Task: estimate the HISS result for F on O's site in amorphous InGaZnO4 of low density (5.24 g/cm³) (at an O site originally bonded to Ga at 1.82 Å, In at 2.15 Å, In at 2.19 Å) (remark: a learned potential made the glass; not checked against measurements; one site in one model).
Answer: Fermi level, counted upwards from the conduction band minimum, at which the ion takes two electrons and parts into a neutral O vacancy and a distant ion (charge +1) 0.35 eV

Task: estimate the ωB97M-V/SMD//B3LYP-D4 with no outer waters result for [Pt(NO3)(OH)(H2O)2](aq) (square planar, singlet, ligand bound by 1 O; ligand, in any protonation state: nitrate).
Answer: HOMO energy -9.133 eV, LUMO eigenvalue (state may have diffuse character) 0.461 eV, continuum solvation free energy ΔG_solv -119.1 kJ mol⁻¹ and total dipole moment 11.65 D

Task: estimate the RPBE//rev-vdW-DF2 result for the decomposition of Al(CH3)* to Al* + CH3* over Rh(100) (remark: this method puts whole depositions too far uphill).
Answer: reaction energy with each species adsorbed separately 0.66 eV

Q: What does r²SCAN give for a pair of substitutional ruthenium (replacing molybdenum) and interstitial nitrogen atoms in Mo (space group Im-3m) (supercell of 108 sites, pair distance 3.55 Å, 2 shared host neighbours, N with 6 neighbouring Mo) (remark: not checked against measurements; the interaction reaches far, so further shells and periodic images may matter)?
A: The binding energy (positive for attraction) is 0.086 eV.

Q: What does r²SCAN give for Rh migration by the vacancy mechanism in NbN (space group P-6m2) (on N's site, paired with a vacancy of N)?
A: The Q_Bader(Rh), lowest-energy state is -1.39 e, the m_Rh, lowest-energy state is 0 Bohr magnetons, the ground-state relaxation volume is 15.2 Å³, the minimum Rh-N distance in the ground state is 2.25 Å and the minimum Rh-Nb distance in the ground state is 2.27 Å.

Task: estimate the r2SCAN ΔSCF on r2SCAN+rVV10 geometries result for a Cl atom (bonded to Ti of the surface) of reacted SiH2Cl2 (split into ClH2Si (on O and Ti) and Cl (on Ti)) on clean anatase-TiO2(101) slab (0.86 nm⁻² coverage) (remark: not checked against measurements; other products may be lower).
Answer: ΔBE(Cl 2p3/2) vs. Cl bonded to Si in SiH2Cl2(g) -3.16 eV, initial-state term of ΔEB(Cl 2p3/2) relative to Cl attached to Si in SiH2Cl2 gas -1.06 eV and core-hole screening part of the Cl 2p3/2 CLS relative to Cl bonded to Si in an isolated SiH2Cl2 molecule -2.10 eV

Q: What does r2SCAN with half a core hole give for an O atom (neighbours Zn at 1.93 Å (which has 3 O), Zn at 1.97 Å (4 O), Zn at 2.01 Å (4 O), Zn at 2.02 Å (4 O); 2.79 Å from the defect) at an O vacancy (charge 0; the missing O was bonded to 5 Zn; nearest metals Zn at 1.9 Å, Zn at 2.0 Å, Zn at 2.1 Å, Zn at 2.4 Å and Zn at 2.6 Å) in amorphous Ga-Zn mixed oxide with a molar Ga-to-Zn ratio of 1:5 (broadening of 1 eV, energy axis shifted so the ZnO peak matches experiment) (remark: such values missed their lab check; a learned potential made the glass)?
A: The E_onset (O K-edge, σ = 0.25 Mb) is 531.71 eV, the centre of gravity of the oxygen K-edge X-ray absorption spectrum over 528–548 eV is 538.74 eV, the E_peak (O K-edge XAS, peak 1 of 2) is 536.2 eV and the O K-edge XAS peak position (peak 2 of 2) is 545.6 eV.

Q: What does r²SCAN give for substitutional W on the Si site at the Si-core vacancy-type Frank partial in SiC (space group P63mc) (4H polytype, b = 1/4[0001], line direction ⟨11-20⟩, fault plane (0001), lowest-energy core found, one defect every 12.3 Å along the line) (remark: this method missed its lab check in Si)?
A: The binding energy to the dislocation (positive = attractive) at a Fermi level 0.57 eV above the VBM is 1.34 eV and the binding energy to the dislocation (positive = attractive) at a Fermi level 1.74 eV above the VBM is 2.06 eV.

Task: estimate the HSE06 + transition-state theory with a kT/h prefactor result for the oxygen vacancy near the interface of a HfO2/SiO2 bilayer on (001)-oriented Si0.75Ge0.25 strained to the lattice parameter of Si (0.3 Å into the Si0.75Ge0.25 from interface 1, the upper (001) face of Si0.75Ge0.25 against SiO2, total charge 0, reaction: Si-Si + H2 → Si-H + H-Si) (remark: one path at one site in one model; not checked against measurements).
Answer: log10 of the ZPE-corrected forward rate constant in s⁻¹ at 125 °C -17.1, log10 of the ZPE-corrected forward rate constant in s⁻¹ at 400 °C -4.6, log10 of the ZPE-corrected reverse rate constant in s⁻¹ at 125 °C -6.9 and log10 of the ZPE-corrected reverse rate constant in s⁻¹ at 400 °C 1.4

Q: What does rev-vdW-DF2 give for the reaction Zr(CH3)2(Cp)* → Zr(CH3)2* + (Cp)* on Al-terminated D023-ZrAl3(110) (remark: this method missed its lab check; a much lower path may exist; DFT didn't follow the whole path)?
A: The energy barrier for the surface reaction from the adsorbed initial state is 1.98 eV.

Task: estimate the r2SCAN ΔSCF on r2SCAN+rVV10 geometries result for an N atom (in H8NSi3; bonded to 3 Si, and to Cu of the surface) of reacted trisilylamine (split into H8NSi3 (on Cu) and H (on Cu)) on clean Cu(100) surface (0.99 nm⁻² coverage) (remark: not checked against measurements; other products may be lower).
Answer: N 1s BE shift from N with 3 bonded Si neighbors in SiH3(NSi2H6) vapor (WF of the adsorbate-free surface added) -1.40 eV, initial-state N 1s binding energy shift (vs. N bound to 3 Si in gaseous SiH3(NSi2H6), work function of the adsorbate-free surface added) 1.32 eV and final-state (FS) term of the N 1s CLS (ref. N bound to 3 Si in SiH3(NSi2H6) gas, adsorbate-free surface WF added) -2.72 eV

Task: estimate the rev-vdW-DF2 result for the splitting of surface-bound SiH4 into surface-bound SiH3 and H on the Ni/Si-terminated (111) face of NiSi already carrying 6.9 adsorbed chlorine atoms per square nanometer (slab cell with a surface area of 1.16 nm²) (remark: this method missed its lab check on clean surfaces' barriers; it binds differently on the clean surface; the clean surface's value is doubtful).
Answer: ΔETS relative to the clean surface (gas-phase reference for both) 0.17 eV

Task: estimate the LDA on rescaled PBEsol geometries result for the (701) surface of Pt (space group Fm-3m) (unreconstructed (100) vicinal) (remark: not checked against measurements).
Answer: surface energy per unit area 2.5 J m-2
In experiments on Pt (Fm-3m), the mean surface energy is 2.28 J/m² (polycrystal).

Q: What does HSE06-D3(BJ)//r2SCAN+rVV10 with a ωB97M-V cluster correction give for the etch step (*O)3Si(CH3) + HF(g) + H2O(g) → (*O)2SiF(CH3) + *OH + H2O(g) (HF breaking the Si-O back bond, with H2O as the proton's relay) on α-SiO2 (cristobalite) (101) with 4.9 surface Si-CH3 moieties per nm² (A_cell = 1.63 nm²) (remark: not checked against measurements; a better way to the gas may need less)?
A: The desorption energy E_des of the volatile product is 0.16 eV.

Q: What does HSE06 give for the Zr_Hf-W_Hf associate in baddeleyite-type HfO2 (charge +1, spin 1/2, about C1 symmetry, nucleus: Hf with 7 O at 2.03 to 2.24 Å, 3.3 Å from the atom with the most spin) (remark: hardly checked against measurements for such a metal; the isotropic part lacks core polarization)?
A: The ¹⁷⁷Hf HFC principal value Aii (lowest in magnitude) is 8.98 MHz, the ¹⁷⁷Hf HFC principal value Aii (second largest in magnitude) is 9.37 MHz and the largest-magnitude principal value of the ¹⁷⁷Hf hyperfine tensor is 10.6 MHz.

Task: estimate the r2SCAN on r2SCAN+rVV10 geometries result for a C atom (bonded to 3 C and Pt) of intact adsorbed Pt(MeCp)Me3 on clean Co(0001) surface (1.19 nm⁻² coverage) (remark: at best metastable, as a reacted form is lower).
Answer: ground-state Bader charge of C -0.09 e, QTAIM charge of C in the presence of the core hole, including the hole's charge -1.21 e and Bader electron gain ΔN of the adsorbate in response to core ionization (overestimates the transferred charge) 0.66

Q: What does HSE06 + transition-state theory with a kT/h prefactor give for the •Ga≡As3 defect near the Al2O3/In0.5Ga0.5As(110) interface (1.2 Å into the In0.5Ga0.5As from interface 1, the upper (110) face of In0.5Ga0.5As against Al2O3, total charge 0, reaction: Ga-H + H2O → Ga-OH + H2) (remark: one path at one site in one model; the products have a lower arrangement; not checked against measurements)?
A: The log10 of the ZPE-corrected reverse rate constant in s⁻¹ at 125 °C is 2.2 and the log10 of the ZPE-corrected reverse rate constant in s⁻¹ at 400 °C is 6.8.

Q: What does ωB97M-V//ωB97X-D3(BJ) give for the gas-phase addition Mo((CH3)3CN)2(N(CH3)2)2 + BH3 → MoH(BH2NC(CH3)3)((CH3)3CN)(N(CH3)2)2 (remark: not checked against measurements; a species has a lower, rearranged form)?
A: The enthalpy change from reactants to products at 298 K is -96.1 kJ mol⁻¹, the ΔG_rxn (100 °C, 1 bar) is -29.4 kJ mol⁻¹, the ΔG_rxn (200 °C, 1 bar) is -12.1 kJ mol⁻¹, the ΔG_rxn (300 °C, 1 bar) is 4.9 kJ mol⁻¹ and the ΔG_rxn (400 °C, 1 bar) is 21.7 kJ mol⁻¹.

Q: What does HSE06 on r2SCAN+rVV10 geometries give for polar orthorhombic (Pca21) Hf0.5Zr0.5O2 with Ti on 12.5% of the cation sites ((001) film at 0% biaxial strain, one quasi-random Hf14Zr14Ti4O64 cell, uniform polarization reversal through the tetragonal structure) (remark: the tetragonal structure is distorted)?
A: The theoretical bandgap (at the transition state) is 4.8 eV.

Task: estimate the r2SCAN+rVV10 result for the etch step (*Ge)3GeH + Br(g) → (*Ge)3Ge• + HBr(g) (Br• taking H) on Ge(111), with one H on each top Ge atom (1.25 nm² cell) (remark: not checked against measurements; without the halogen atom's spin-orbit coupling).
Answer: energy of reaction for infinitely separated reactants and products -0.84 eV and E(adsorbed products) − E(separated reactants) -1.10 eV

Q: What does PBEsol ΔSCF on r2SCAN+rVV10 geometries give for a C atom (in C2H6ClSi; bonded to 3 H and Si; one of 2 alike) of reacted SiMe2Cl2 (split into C2H6ClSi (on O and Zr) and Cl (on Zr)) on bare (-111) surface of monoclinic ZrO2 (0.75 nm⁻² coverage) (remark: its lab check passed, but had no case like this; other products may be lower)?
A: The C 1s core ionization energy (relative to the vacuum level of the surface with no adsorbate, calibrated using one experimental peak) is 289.62 eV.

Task: estimate the r²SCAN result for As-substituted zinc blende GaN (4.17% of anion sites) (Ga48N46As2 supercell, zero stress) (remark: not checked against measurements).
Answer: a-axis lattice parameter 4.546 Å

Task: estimate the LAK on r2SCAN geometries result for an In atom (bonded to 6 O; 3.73 Å from the defect) at an O vacancy (charge 0; the missing O was bonded to 1 In and 2 Ga; nearest metals In at 1.8 Å, Ga at 1.8 Å, Ga at 2.7 Å, Ga at 3.0 Å and In at 3.6 Å) in amorphous In-Ga mixed oxide with a molar In-to-Ga ratio of 2:1 (remark: such values missed their lab check, which had only other elements; a learned potential made the glass; the structure isn't a minimum in HSE06; it may ionize in a larger cell).
Answer: nuclear quadrupole interaction constant C_Q(¹¹⁵In) -122 MHz

Task: estimate the RPBE//rev-vdW-DF2 result for the dissociation of adsorbed CH3CH2OH into adsorbed CH3CHOH and H on Cl-precovered Ru(0001) (5.9 Cl atoms per nm²) (slab cell with a surface area of 1.02 nm²).
Answer: energy barrier for the surface reaction from the adsorbed initial state 1.28 eV, activation energy of the reverse reaction from the separately adsorbed products 0.50 eV and ΔETS relative to the clean surface (gas-phase reference for both) 0.30 eV